DFT results

crystal & space group & case & functional & result \\
\hline
orthorhombic Ga$_{2}$InRh$_{2}$La$_{3}$ & Amm2, No. 38 & - & DFT (PBEsol) & longitudinal speed of sound in a polycrystal 3.557 km/s; transverse speed of sound in a polycrystal 1.609 km/s; elastic Debye temperature 189.1 K \\
tetragonal TiAg$_{2}$MgS$_{4}$ & I$\bar{4}$, No. 82 & bromine on the sulfur site, substituted fraction x = 1/16 & r2SCAN meta-GGA & net spin moment of the cell 1 μB; largest spin moment on one atom 0.781 μB \\
Sc3S4 & Cmmm & - & BEEF-vdW & bulk modulus 68 GPa \\
orthorhombic AlInP$_{2}$ & Pmm2, No. 25 & neutral phosphorus-site vacancy (site 5 of 6), supercell size: 24 atoms, reference: pure elements & DFT (PBEsol) & defect formation energy 3.00 eV \\